We ran r2SCAN meta-GGA on Pr2MgPtO6 (P21/c) and found that its electron effective mass along b is 1.6 m0, its me* (10° from c*) is 2.2 m0 and its electron effective mass at 10° from the a axis is 2.5 m0.
We ran r²SCAN+rVV10 shifted to the HSE06 gap on BaGa2GeSe6 (P1) and found that its optical absorption edge at 1 μm⁻¹ (direct transitions only) is 2.94 eV, its calculated optical absorption onset relative to Eg is 0.16 eV, its optical absorption edge at 10 μm⁻¹ (direct transitions only) is 3.11 eV, its direct contribution to the absorption coefficient at 589 nm is 0.00 per μm and its ideal PCE at 0.5 μm absorber thickness (direct transitions only) is 5.1 %.
We ran r2SCAN meta-GGA on Ba6Au3Bi (P21/m) and found that its first-neighbor distance r(Ba–Au) is 3.23 angstrom and its first-neighbor distance r(Ba–Bi) is 3.58 angstrom.
When Sc2Hf2Zr5 (C2/m) is calculated with r2SCAN meta-GGA, the number of electrons in occupied 3d states per Sc atom is 1.8, the Sc 3d-band center vs. EF (occupied states) is -1.14 eV, the number of electrons in occupied 5d states per Hf atom is 3.0, the Hf 5d-band center vs. EF (occupied states) is -1.50 eV, the number of electrons in occupied 4d states per Zr atom is 3.2 and the Zr 4d-band center vs. EF (occupied states) is -1.29 eV.
When RbK2NpO5 (Immm) is calculated with r²SCAN shifted to the HSE06 gap+SOC, the refractive index along the a axis at 589 nm is 1.89, the refractive index nb at 589 nm is 1.88 and the refractive index for 589 nm light polarised parallel to the c-axis is 1.89.
We ran r2SCAN meta-GGA on LaPt2 (P6/mmm) and found that its number of electrons in occupied 5d states per La atom is 1.9, its La 5d-band center vs. EF (occupied states) is -3.43 eV, its number of electrons in occupied 4f states per La atom is 0.2, its La 4f-band center vs. EF (occupied states) is -2.62 eV, its number of electrons in occupied 5d states per Pt atom is 9.0 and its Pt 5d-band center vs. EF (occupied states) is -3.48 eV.
When Li2MnZr6Cl15 (I4/mmm) is calculated with r2SCAN meta-GGA, the average volume per atom is 23.4 Å³ per atom.
When (ClO2)GeF5 (C2221) is calculated with r²SCAN+rVV10, the energy offset between the first and second valence bands is 0.00 eV.